First-principles data

| compound | space group | case | method | remark | result |
|---|---|---|---|---|---|
| La₂SbBi | R-3m | - | PET-OMat-S (machine-learned potential) | without LO-TO splitting | ω_max(Γ) 132 cm-1 |
| cobalt palladium silicide CoPdSi | P-62m | Ge at the Si position (next to 6 Co and 3 Pd), site fraction 1/9 | r2SCAN | - | N(E) within ~0.4 eV of E_F 0.509 states/eV per atom; spin polarization near E_F -56.55 %; maximum local spin moment 1.151 μB |
| ordered Ge₀.₂₅Si₀.₇₅ | P3m1 | neutral vacancy on the Si sublattice (next to 3 Ge and 1 Si), Ge-rich limit, 36-atom supercell | PBE | - | formation energy E_f 2.39 eV |
| sodium magnesium silver oxide Na₅MgAg₂O₄ | C2 | dopants far apart | r2SCAN | doubtful: it includes the strain energy of another functional's geometry | pair association energy (negative favors association) -0.152 eV |